1. B at interstitial positions of the Σ5 (310)[001] symmetric tilt grain boundary in fcc Cu, 40-site bicrystal (narrowest width 3.6 Å, GBs 12 Å apart) with one B per 0.20 nm² of GB, stretched normal to the GB plane at 0 K with the lateral cell vectors frozen, strain defined with respect to the clean GB cell's length: r2SCAN maximally elongated Cu–Cu bond length, 0% strain 2.87 Å, radius of the largest cavity at a strain of 0%, from its centre to the nearest nucleus 1.8 Å